crystal & symmetry & system & method & remark & result \\
\hline
NdNi2Ge2 & I4/mmm & - & HSE12 & - & calculated band gap 0.00 eV \\
omega-phase titanium & - & $\mathrm{Sn_{Ti}}$ (14-fold site), 1 in 36 & LDA & doubtful: the average over energy may be far from the value at the Fermi level itself, and can even change the other way & density of states within about 0.4 eV of the Fermi level 1.200 states/eV per atom \\
BaPdZnAl & R3m & (11-20) surface, 6.5 Å film & LDA & - & density of states within about 0.2 eV of the Fermi level 0.486 states/eV per atom \\
MnNi$_{2}$Al$_{4}$ & No. 166 & neutral $\mathrm{V_{Mn}}$, 28-atom cell, from the pure elements & SevenNet-l3i5 (machine-learned potential) & - & formation energy 0.41 eV \\